A surface Ru atom (bonded to H and 9 Ru, and to B of the adsorbate; level with the adsorbate-free surface's top heavy atom; one of 3 alike) beside the adsorbed product of the step BH3 → BH2* + H* on adsorbate-free Ru (0001) facet (coverage = 0.99/nm2) was studied in r2SCAN ΔSCF on r2SCAN+rVV10 geometries (remark: its lab check passed, but had no case like this; the product may have lower forms), where its Ru 3d5/2 core-electron binding energy (CEBE) from E$_{F}$ on a scale anchored to one measured line equals 279.81 eV, its ruthenium 3d5/2 core-electron binding energy shift (ΔCEBE) from the same level in the substrate equals -0.19 eV, its initial-state component of the Ru 3d5/2 binding energy shift with respect to the substrate line equals -0.23 eV and its relaxation contribution to the Ru 3d5/2 chemical shift with respect to the substrate peak equals 0.04 eV.